1. pristine W(110), surface W atom (bonded to 10 W, and to C of the adsorbate; level with the adsorbate-free surface's top heavy atom; one of 2 alike) beside the adsorbed product of the step Ru(dmbd)(CO)3 → Ru(dmbd)(CO)2* + CO* (dmbd = 2,3-dimethylbutadiene), surface coverage 0.88 nm⁻²: RPBE ΔSCF on r2SCAN+rVV10 geometries (remark: its lab check passed, but had no case like this; the product may have lower forms) core-level W 4f7/2 binding energy (from the Fermi level, calibrated to one measured line) 30.99 eV, core-level W 4f7/2 binding-energy shift (relative to the substrate's own line) -0.40 eV